With LDA (VWN), we obtain for ZrNb2N3 (space group Immm) (-1.2% biaxial strain in the (100) plane) a computed band gap of 0.00 eV.